Simulation summary

Task: estimate the DFT-PBE result for sodium telluride [P63/mmc] (at 0.5 gigapascals).
Answer: G_VRH 7.50 GPa, E_Hill 20.31 GPa, elastic modulus C11 39.81 GPa, elastic modulus C12 32.22 GPa and elastic modulus C13 12.29 GPa

Task: estimate the PET-OMat-S (machine-learned potential) result for SnAl3 [Cmmm].
Answer: G_VRH 22.80 GPa, E_Hill 60.60 GPa, νH 0.329, isotropic aggregate VP 4.623 km/s, isotropic aggregate VS 2.335 km/s and elastic Debye temperature θD 288.0 K

Task: estimate the PET-OMat-S (machine-learned potential) result for GeNi4Si3 [Pm].
Answer: G_VRH 57.56 GPa, E_Hill 153.7 GPa, νH 0.335, isotropic aggregate VP 5.976 km/s, isotropic aggregate VS 2.975 km/s and elastic Debye temperature θD 428.2 K

Q: What does DFT-PBEsol give for CdMgO2 [P4/mmm]?
A: The G_VRH is 70.57 GPa, the E_Hill is 183.1 GPa, the elastic modulus C11 is 250.3 GPa, the elastic modulus C12 is 96.95 GPa and the elastic modulus C13 is 105.4 GPa.

Q: What does MACE-MPA-0 (machine-learned potential) give for FeCrSiGe [P21]?
A: The G_VRH is 83.53 GPa and the E_Hill is 206.0 GPa.

Q: What does PET-OMat-S (machine-learned potential) give for Fe2Mn2Ni3Pt [Amm2]?
A: The G_VRH is 63.14 GPa and the E_Hill is 164.4 GPa.

Task: estimate the DFT (LDA) result for magnesium tin nitride [R3m].
Answer: G_VRH 63.89 GPa, E_Hill 163.9 GPa, elastic modulus C11 244.3 GPa, elastic modulus C12 85.68 GPa, elastic modulus C13 56.13 GPa and elastic modulus C33 249.6 GPa

Q: What does MACE-MPA-0 (machine-learned potential) give for La3O6Ti [Pm]?
A: The G_VRH is 36.66 GPa, the E_Hill is 98.99 GPa, the νH is 0.350, the isotropic aggregate VP is 5.130 km/s, the isotropic aggregate VS is 2.463 km/s and the elastic Debye temperature θD is 331.4 K.